1. monoclinic SnSi5P6 (Cm, no. 8): SevenNet-0 (machine-learned potential) (remark: doubtful: it includes the strain energy of another functional's geometry) mixing enthalpy with respect to R3m SnP and R3m SiP 29.93 meV/atom